## zinc monoxide, interstitial Ni atom, charge +2, 2 unpaired electrons, no free-carrier scattering, 1e20 defects/cm³, averaged over directions
r2SCAN + T-matrix and Boltzmann transport results
remark: this method missed its lab check on dopants that give free carriers; the defect's scattering is probably a little low; leaves out scattering by the defect's spin or reorientation
lattice thermal conductivity κ$_{L}$ at 200 K: 41.9 W/m·K
lattice thermal conductivity κ$_{L}$ at 400 K: 22.2 W/m·K
lattice thermal conductivity κ$_{L}$ at 600 K: 14.9 W/m·K

## wurtzite GaN (P63mc), interstitial Zn, neutral, 1e20 defects/cm³, averaged over directions
r2SCAN + T-matrix and Boltzmann transport results
remark: this method missed its lab check
lattice thermal conductivity κ$_{L}$ at 200 K: 145 W/m·K
lattice thermal conductivity κ$_{L}$ at 400 K: 78.8 W/m·K
lattice thermal conductivity κ$_{L}$ at 600 K: 57.6 W/m·K

## corundum (aluminium oxide), As on the O site, neutral, 1 unpaired electron, 1e20 defects/cm³, averaged over directions
PBEsol (partly with r2SCAN force constants) + T-matrix and Boltzmann transport results
remark: the same calculation in r2SCAN missed its lab check; leaves out scattering by the defect's spin or reorientation
lattice thermal conductivity κ$_{L}$ at 200 K: 37.3 W/m·K
lattice thermal conductivity κ$_{L}$ at 400 K: 18.6 W/m·K
lattice thermal conductivity κ$_{L}$ at 600 K: 13.0 W/m·K

## diamond (carbon), substitutional Co impurity, charge -2, 3 unpaired electrons, no free-carrier scattering, 1e20 defects/cm³
r2SCAN + T-matrix and Boltzmann transport results
remark: this method missed its lab check on dopants that give free carriers; leaves out scattering by the defect's spin or reorientation
lattice thermal conductivity κ$_{L}$ at 200 K: 992 W/m·K
lattice thermal conductivity κ$_{L}$ at 400 K: 487 W/m·K
lattice thermal conductivity κ$_{L}$ at 600 K: 415 W/m·K

## c-indium sesquioxide, Y on the In site, C2-symmetric In site, charge +2, no free-carrier scattering, 1e20 defects/cm³
HSE06 (partly with r2SCAN force constants) + T-matrix and Boltzmann transport results
remark: the same calculation in r2SCAN missed its lab check on dopants that give free carriers; the defect's scattering is probably a little low
lattice thermal conductivity κ$_{L}$ at 200 K: 17.6 W/m·K
lattice thermal conductivity κ$_{L}$ at 400 K: 8.37 W/m·K
lattice thermal conductivity κ$_{L}$ at 600 K: 5.80 W/m·K

## 4H-SiC (P63mc), interstitial Co, 4H polytype, charge +1, 2 unpaired electrons, no free-carrier scattering, 1e20 defects/cm³, averaged over directions
r2SCAN + T-matrix and Boltzmann transport results
remark: this method missed its lab check on dopants that give free carriers; the defect's scattering is probably a little low; leaves out scattering by the defect's spin or reorientation
lattice thermal conductivity κ$_{L}$ at 200 K: 324 W/m·K
lattice thermal conductivity κ$_{L}$ at 400 K: 141 W/m·K
lattice thermal conductivity κ$_{L}$ at 600 K: 95.6 W/m·K

## aluminium antimonide, Na on the Al site, charge -2, no free-carrier scattering, 1e20 defects/cm³
PBEsol (partly with r2SCAN force constants) + T-matrix and Boltzmann transport results
remark: the same calculation in r2SCAN missed its lab check on dopants that give free carriers; the defect's scattering is probably a little low; rough, as an atom is too loosely held to be harmonic
lattice thermal conductivity κ$_{L}$ at 200 K: 15.8 W/m·K
lattice thermal conductivity κ$_{L}$ at 400 K: 10.2 W/m·K
lattice thermal conductivity κ$_{L}$ at 600 K: 7.66 W/m·K

## elemental silicon, interstitial Ru atom, neutral, 2 unpaired electrons, 1e20 defects/cm³
r2SCAN + T-matrix and Boltzmann transport results
remark: this method missed its lab check; leaves out scattering by the defect's spin or reorientation
lattice thermal conductivity κ$_{L}$ at 200 K: 95.3 W/m·K
lattice thermal conductivity κ$_{L}$ at 400 K: 54.8 W/m·K
lattice thermal conductivity κ$_{L}$ at 600 K: 39.5 W/m·K

## IGZO (R3m, No. 160), Gd on the Zn site, ordered model, charge +1, no free-carrier scattering, 1e20 defects/cm³, averaged over directions
r2SCAN + T-matrix and Boltzmann transport results
remark: this method missed its lab check on dopants that give free carriers; the defect's scattering is probably a little low; the real, disordered material conducts heat much less well
lattice thermal conductivity κ$_{L}$ at 200 K: 24.3 W/m·K
lattice thermal conductivity κ$_{L}$ at 400 K: 12.2 W/m·K
lattice thermal conductivity κ$_{L}$ at 600 K: 8.25 W/m·K

## monoclinic hafnium dioxide (P2$_{1}$/c, No. 14), interstitial Fe atom, charge +2, 2 unpaired electrons, no free-carrier scattering, 1e20 defects/cm³, averaged over directions
r2SCAN + T-matrix and Boltzmann transport results
remark: this method missed its lab check on dopants that give free carriers; the defect's scattering is probably a little low; leaves out scattering by the defect's spin or reorientation; the host's anharmonic force constants fit less well than usual
lattice thermal conductivity κ$_{L}$ at 200 K: 16.4 W/m·K
lattice thermal conductivity κ$_{L}$ at 400 K: 8.40 W/m·K
lattice thermal conductivity κ$_{L}$ at 600 K: 5.85 W/m·K

## zinc blende aluminum monophosphide (F$\bar{4}$3m, No. 216), interstitial Mg atom, charge +2, no free-carrier scattering, 1e20 defects/cm³
HSE06 (partly with r2SCAN force constants) + T-matrix and Boltzmann transport results
remark: the same calculation in r2SCAN missed its lab check on dopants that give free carriers; the defect's scattering is probably a little low
lattice thermal conductivity κ$_{L}$ at 200 K: 97.2 W/m·K
lattice thermal conductivity κ$_{L}$ at 400 K: 48.0 W/m·K
lattice thermal conductivity κ$_{L}$ at 600 K: 32.8 W/m·K

## monoclinic gallia, Rh on the Ga site, octahedral Ga site, neutral, 1e20 defects/cm³, averaged over directions
PBEsol (partly with r2SCAN force constants) + T-matrix and Boltzmann transport results
remark: the same calculation in r2SCAN missed its lab check
lattice thermal conductivity κ$_{L}$ at 200 K: 26.9 W/m·K
lattice thermal conductivity κ$_{L}$ at 400 K: 11.8 W/m·K
lattice thermal conductivity κ$_{L}$ at 600 K: 7.69 W/m·K

## β-trisilicon tetranitride, H on the N site, 2c (on the threefold axis) N site, charge -2, H relaxed off the site, like an interstitial beside a vacancy, no free-carrier scattering, 1e20 defects/cm³, averaged over directions
r2SCAN + T-matrix and Boltzmann transport results
remark: this method missed its lab check on dopants that give free carriers; the defect's scattering is probably a little low; this method makes the pure crystal's conductivity far too high
lattice thermal conductivity κ$_{L}$ at 200 K: 141 W/m·K
lattice thermal conductivity κ$_{L}$ at 400 K: 76.2 W/m·K
lattice thermal conductivity κ$_{L}$ at 600 K: 53.9 W/m·K

## zinc monoselenide, Sb on the Se site, charge -1, no free-carrier scattering, 1e20 defects/cm³
PBEsol (partly with r2SCAN force constants) + T-matrix and Boltzmann transport results
remark: the same calculation in r2SCAN missed its lab check on dopants that give free carriers; the defect's scattering is probably a little low; the change in the bonds probably reaches beyond the atoms calculated
lattice thermal conductivity κ$_{L}$ at 200 K: 23.8 W/m·K
lattice thermal conductivity κ$_{L}$ at 400 K: 11.5 W/m·K
lattice thermal conductivity κ$_{L}$ at 600 K: 7.23 W/m·K

## germanium, substitutional Ni impurity, neutral, 1e20 defects/cm³
PBEsol (partly with r2SCAN force constants) + T-matrix and Boltzmann transport results
remark: the same calculation in r2SCAN missed its lab check; rough, as its electronic state depends on the k-points; the host's gap nearly or wholly closes in this functional; rough, as an atom is too loosely held to be harmonic; the force constants are rough
lattice thermal conductivity κ$_{L}$ at 200 K: 20.5 W/m·K
lattice thermal conductivity κ$_{L}$ at 400 K: 13.9 W/m·K
lattice thermal conductivity κ$_{L}$ at 600 K: 10.5 W/m·K

## magnesium monoxide, Pd on the Mg site, charge +2, no free-carrier scattering, 1e20 defects/cm³
HSE06 (partly with r2SCAN force constants) + T-matrix and Boltzmann transport results
remark: the same calculation in r2SCAN missed its lab check on dopants that give free carriers; the defect's scattering is probably a little low
lattice thermal conductivity κ$_{L}$ at 200 K: 59.2 W/m·K
lattice thermal conductivity κ$_{L}$ at 400 K: 31.5 W/m·K
lattice thermal conductivity κ$_{L}$ at 600 K: 21.0 W/m·K

## wurtzite AlN (P63mc), Ti on Al's site, charge -1, 2 unpaired electrons, no free-carrier scattering, 1e20 defects/cm³, averaged over directions
HSE06 (partly with r2SCAN force constants) + T-matrix and Boltzmann transport results
remark: the same calculation in r2SCAN missed its lab check on dopants that give free carriers; the defect's scattering is probably a little low; leaves out scattering by the defect's spin or reorientation
lattice thermal conductivity κ$_{L}$ at 200 K: 227 W/m·K
lattice thermal conductivity κ$_{L}$ at 400 K: 118 W/m·K
lattice thermal conductivity κ$_{L}$ at 600 K: 83.1 W/m·K

## gallium(III) antimonide, interstitial Zn atom, neutral, 1e20 defects/cm³
PBEsol (partly with r2SCAN force constants) + T-matrix and Boltzmann transport results
remark: the same calculation in r2SCAN missed its lab check; from a small supercell, whose images affect the defect strongly; the host's gap nearly or wholly closes in this functional
lattice thermal conductivity κ$_{L}$ at 200 K: 20.7 W/m·K
lattice thermal conductivity κ$_{L}$ at 400 K: 11.6 W/m·K
lattice thermal conductivity κ$_{L}$ at 600 K: 7.92 W/m·K